Computed values

When MgZnSe$_{2}$ (P3m1) is calculated with PBEsol (remark: without LO-TO splitting), the highest-frequency Γ mode without LO–TO splitting is 292 cm-1.

When CuInSSe (Cc) is calculated with PBE (remark: without LO-TO splitting), the highest-frequency Γ mode without LO–TO splitting is 284 cm-1.

When Pb$_{5}$S$_{2}$Se$_{3}$ (I4/mmm) is calculated with MACE-MPA-0 (machine-learned potential) (remark: without LO-TO splitting), the highest-frequency Γ mode without LO–TO splitting is 221 cm-1.

When TiPdSi2 (Pmn21) is calculated with MACE-MPA-0 (machine-learned potential) (remark: without LO-TO splitting), the highest-frequency Γ mode without LO–TO splitting is 305 cm-1.

When TiCoCuAl (Pmm2) is calculated with SevenNet-l3i5 (machine-learned potential) (remark: without LO-TO splitting), the highest-frequency Γ mode without LO–TO splitting is 370 cm-1.

We ran PBEsol on Sc$_{4}$InN$_{5}$ (I4/mmm) (remark: without LO-TO splitting) and found that its highest-frequency Γ mode without LO–TO splitting is 630 cm-1.

We ran PET-MAD-S 1.6+D3(BJ) (machine-learned potential) on W$_{2}$MoS$_{5}$Se (Cm) (remark: without LO-TO splitting) and found that its highest-frequency Γ mode without LO–TO splitting is 424 cm-1.

We ran SevenNet-l3i5 (machine-learned potential) on BaSrTiO4 (I4mm) (remark: without LO-TO splitting) and found that its highest-frequency Γ mode without LO–TO splitting is 529 cm-1.